Q: What does SCAN give for monoclinic C4H4FN3O in P2_1/c?
A: The hole conductivity effective mass (directional harmonic mean) is 2.969 m0.

Q: What does LDA give for C28H22O2S4 in P21/c?
A: The hole conductivity effective mass (directional harmonic mean) is 1.649 m0.

Q: What does PBEsol give for monoclinic Bi3SbS3 in P2_1/m?
A: The hole conductivity effective mass (directional harmonic mean) is 0.131 m0.

Q: What does r²SCAN give for CuCd2ScTe4 in Aem2?
A: The hole conductivity effective mass (directional harmonic mean) is 0.590 m0 and the ΔE relative to the I-42m configuration is 5.147 meV per atom.

Task: estimate the WC result for trigonal Ca2ZnS3 in P-3m1.
Answer: hole conductivity effective mass (directional harmonic mean) 0.497 m0, single-crystal elastic constant C12 59.24 GPa, single-crystal elastic constant C13 49.17 GPa and single-crystal elastic constant C33 121.0 GPa

Task: estimate the PBEsol result for hexagonal SnZn2F6 in P-62m (remark: doubtful).
Answer: hole conductivity effective mass (directional harmonic mean) 2.272 m0

Q: What does mBEEF give for cubic Cs2NaFeBr6 in Fm-3m (remark: not the ground state; doubtful)?
A: The hole conductivity effective mass (directional harmonic mean) is 1.522 m0.

Task: estimate the rVV10 result for monoclinic scandium oxyiodide in C2/m (-1% biaxial strain in the (100) plane).
Answer: hole conductivity effective mass (directional harmonic mean) 0.692 m0, strain energy 2.139 meV per atom and avg. in-plane stress (+ = tension) -1.539 GPa

Q: What does HSE06+D3 give for rhombohedral C4F6 in R-3m (remark: doubtful)?
A: The hole conductivity effective mass (directional harmonic mean) is 8.805 m0.

Q: What does PBEsol give for tetragonal RbKCdO2 in I4mm (+3% biaxial strain in the (001) plane)?
A: The hole conductivity effective mass (directional harmonic mean) is 2.193 m0, the median optical excitation energy is 5.477 eV, the strain energy is 4.514 meV per atom and the avg. in-plane stress (+ = tension) is 1.121 GPa.

Task: estimate the LDA result for tetragonal Li3BiSe4 in I-42m.
Answer: hole conductivity effective mass (directional harmonic mean) 0.379 m0

Q: What does HSE06 give for monoclinic CuNCO in Cm (+2.4% uniaxial strain along [010]) (remark: doubtful)?
A: The hole conductivity effective mass (directional harmonic mean) is 3.480 m0.